According to RPBE//PBE0-D3(BJ), the gas-phase reaction Al(CH3CH(CH2)CH3)2F → Al(CH3CH(CH2)CH3)(CH3)F + CH3CHCH2 (remark: not checked against measurements) has a reaction enthalpy Δ_rH at T = 298 K of 35.9 kJ/mol. At the r²SCAN-D4//PBE0-D3(BJ) level, the gas-phase reaction Ge(OiPr)4 + NH3 → Ge(NH2)(OiPr)3 + iPrOH (remark: not checked against measurements) shows a reaction enthalpy ΔH_r at T = 298 K of 32.5 kJ/mol. According to CCSD(T)//PBE0-D3(BJ), the gas-phase reaction Zr(MeCp)(NMe2)3 → Zr(MeCp)H(NMe2)2 + MeN=CH2 (remark: not checked against measurements) has a reaction enthalpy ΔH_r at T = 298 K of 176.8 kJ/mol. According to r²SCAN-D4//PBE0-D3(BJ), the gas-phase reaction Ir(acac)(chd) + NH3 → Ir(NH2)(chd) + Hacac (acac: acetylacetonato, chd: 1,3-cyclohexadiene) (remark: not checked against measurements) has a reaction enthalpy ΔH_r at T = 298 K of 99.5 kJ/mol. At the RPBE//PBE0-D3(BJ) level, the gas-phase reaction WCl5 → WCl4 + Cl (remark: spin-orbit coupling is treated only roughly) shows a reaction enthalpy Δ_rH at T = 298 K of 257.1 kJ/mol. At the PBE0-D3(BJ) level, the gas-phase reaction AlMe2(NiPr2) → AlMe2(NHiPr) + propene (remark: not checked against measurements) shows a reaction enthalpy ΔH_r at T = 298 K of 66.4 kJ/mol and an entropy change of the reaction at 298 K and 1 bar of 196 J/(mol K). At the ωB97M(2)//PBE0-D3(BJ) level, the gas-phase reaction Al(N(CH3)2)2(acac) → Al(CH3C(O)CHC(CH2)O)(N(CH3)2) + HN(CH3)2 (acac: acetylacetonate) (remark: not checked against measurements) shows a reaction enthalpy Δ_rH at T = 298 K of 176.7 kJ/mol. According to CCSD(T)//PBE0-D3(BJ), the gas-phase reaction AlH2I → AlHI + H (remark: not checked against measurements) has a reaction enthalpy Δ_rH at T = 298 K of 346.2 kJ/mol. According to PBE0-D3(BJ), the gas-phase reaction La(NEtMe)3 → LaH(NEtMe)2 + MeN=CHMe (remark: not checked against measurements) has a reaction enthalpy ΔH_r at T = 298 K of 177.5 kJ/mol and an entropy change of the reaction at 298 K and 1 bar of 189 J/(mol K). At the ωB97M(2)//PBE0-D3(BJ) level, the gas-phase reaction Zr(CH3)2Cp2 → ZrCp2 + C2H6 (remark: not checked against measurements) shows a reaction enthalpy Δ_rH at T = 298 K of 172.2 kJ/mol. According to r²SCAN-D4//ωB97X-D3(BJ), the gas-phase reaction Si(CH3)3(NHSi(CH3)3) + cyclo[OSiH2OSiH2] → Si(CH3)3(NHSiH2OSiH2OSi(CH3)3) (second reactant: a molecular model of a siloxane ring of two Si; surface modeled: silica) (remark: not checked against measurements) has an enthalpy change of the reaction at 298 K of -163.2 kJ/mol. According to PW6B95-D3(BJ)//ωB97X-D3(BJ), the gas-phase reaction HfCpCl3 + Si(OH)(CH3)(OSiH3)2 → Hf(OSi(CH3)(OSiH3)2)Cl3 + CpH (second reactant: a molecular model of a silanol beside a methyl; surface modeled: a low-k organosilicate) (remark: not checked against measurements) has an enthalpy change of the reaction at 298 K of 2.6 kJ/mol. According to PBE0-D3(BJ)//ωB97X-D3(BJ), the gas-phase ligand exchange Ti(N(CH3)2)2Cl2 + AlH3 → TiH(N(CH3)2)Cl2 + AlH2(N(CH3)2) (remark: not checked against measurements) has an enthalpy change of the reaction at 298 K of 32.1 kJ/mol. At the RPBE//PBE0-D3(BJ) level, the gas-phase reaction CH3NCCH2 → CH2CN + CH3 shows a reaction enthalpy Δ_rH at T = 298 K of 203.5 kJ/mol. At the CCSD(T)//PBE0-D3(BJ) level, the gas-phase reaction In(OMe)3 + H2O → In(OH)(OMe)2 + MeOH (remark: not checked against measurements) shows a reaction enthalpy ΔH_r at T = 298 K of -3.4 kJ/mol. At the ωB97M-V//PBE0-D3(BJ) level, the gas-phase reaction GeCl3(OEt) → GeCl3(OH) + C2H4 (remark: not checked against measurements) shows a reaction enthalpy ΔH_r at T = 298 K of 62.1 kJ/mol, a ΔG_r at 298 K and 1 bar of 13 kJ/mol, a ΔG_r at 500 K and 1 bar of -23 kJ/mol and a ΔG_r at 700 K and 1 bar of -59 kJ/mol. At the CCSD(T)//PBE0-D3(BJ) level, the gas-phase reaction GeH3Et → GeH2 + C2H6 (remark: not checked against measurements) shows a reaction enthalpy ΔH_r at T = 298 K of 131.9 kJ/mol. At the PBE0-D3(BJ) level, the gas-phase reaction GeBr4 + HF → GeFBr3 + HBr shows a reaction enthalpy ΔH_r at T = 298 K of 23.0 kJ/mol and an entropy change of the reaction at 298 K and 1 bar of 17 J/(mol K). At the PBE0-D3(BJ) level, the gas-phase reaction O3 → O2 + O (remark: not checked against measurements) shows a reaction enthalpy Δ_rH at T = 298 K of 71.8 kJ/mol and a Δ_rS(298 K, 1 bar) of 128 J/(mol K). According to PBE0-D3(BJ), the gas-phase reaction Al(CH3CH(CH2)CH3)2I → AlI + CH3CH(CH3)CH2CH2CH(CH3)CH3 (remark: not checked against measurements) has a reaction enthalpy Δ_rH at T = 298 K of 99.7 kJ/mol and a Δ_rS(298 K, 1 bar) of 146 J/(mol K). According to CCSD(T)//ωB97X-D3(BJ), gas-phase abstraction from SiHCl₃ by CH₃ to form SiHCl₂ and CH₃Cl has an enthalpy change of the reaction at 298 K of 116.1 kJ/mol. At the PBE0-D3(BJ)//ωB97X-D3(BJ) level, the gas-phase silylation SiBr4 + Si2H6 → SiH3SiBr3 + SiH3Br (remark: not checked against measurements) shows an enthalpy change of the reaction at 298 K of -12.8 kJ/mol. According to PBE0-D3(BJ), the gas-phase reaction CH3CHNH → CH2CHNH + H (remark: not checked against measurements) has a reaction enthalpy Δ_rH at T = 298 K of 367.3 kJ/mol and a Δ_rS(298 K, 1 bar) of 112 J/(mol K). According to RPBE//PBE0-D3(BJ), the gas-phase reaction Hf(CH3O)(MeCp)2(CH3) → Hf(HCHO)(MeCp)2 + CH4 (remark: not checked against measurements) has a reaction enthalpy Δ_rH at T = 298 K of 63.5 kJ/mol. According to CCSD(T)//PBE0-D3(BJ), the gas-phase reaction SnCl2 + H2O → SnCl(OH) + HCl (remark: not checked against measurements) has a reaction enthalpy ΔH_r at T = 298 K of 50.7 kJ/mol. According to ωB97M-V//ωB97X-D3(BJ), the gas-phase silylation Ru(MeCp)2 + SiH4 → Ru(MeCp)(SiH3) + MeCpH (MeCpH: 1-methylcyclopentadiene) (remark: not checked against measurements) has an enthalpy change of the reaction at 298 K of 298.0 kJ/mol, a Gibbs free energy change for the reaction at 100 °C and 1 bar of 271.5 kJ/mol, a Gibbs free energy change for the reaction at 200 °C and 1 bar of 264.3 kJ/mol, a Gibbs free energy change for the reaction at 300 °C and 1 bar of 257.0 kJ/mol and a Gibbs free energy change for the reaction at 400 °C and 1 bar of 249.7 kJ/mol. According to r²SCAN-D4//ωB97X-D3(BJ), gas-phase abstraction from MoO₂Cl₂ by SiCl₃ to form MoO₂Cl and SiCl₄ (remark: the same calculation in ωB97M-V missed its lab check on transition metals' reaction enthalpies) has an enthalpy change of the reaction at 298 K of -14.6 kJ/mol. At the PBE0-D3(BJ) level, the gas-phase reaction GaEtCl2 → GaHCl2 + C2H4 (remark: not checked against measurements) shows a reaction enthalpy ΔH_r at T = 298 K of 139.9 kJ/mol and an entropy change of the reaction at 298 K and 1 bar of 142 J/(mol K). At the ωB97M-V//PBE0-D3(BJ) level, the gas-phase reaction Ir(Me-amd)(CO)2 → Ir(CO)2 + Me-amd (Me-amd: N,N'-dimethylacetamidinate) (remark: not checked against measurements; unsure, as CCSD(T) disagrees; spin-orbit coupling is treated only roughly) shows a reaction enthalpy Δ_rH at T = 298 K of 396.9 kJ/mol. At the PBE0-D3(BJ) level, the gas-phase reaction CH3C(CH2)NC(CH3)NC(CH3)CH3 → CH3C(CH3)NC(CH3)NH + CH2CCH2 (remark: not checked against measurements) shows a reaction enthalpy Δ_rH at T = 298 K of 151.7 kJ/mol and a Δ_rS(298 K, 1 bar) of 171 J/(mol K). At the ωB97M(2)//PBE0-D3(BJ) level, the gas-phase reaction SnMe(NMe2)3 + NH3 → SnMe(NH2)(NMe2)2 + HNMe2 (remark: not checked against measurements) shows a reaction enthalpy ΔH_r at T = 298 K of 2.2 kJ/mol. According to ωB97M(2)//PBE0-D3(BJ), the gas-phase reaction La(NEtMe)3 → La(NHMe)(NEtMe)2 + C2H4 (remark: not checked against measurements) has a reaction enthalpy ΔH_r at T = 298 K of 85.0 kJ/mol.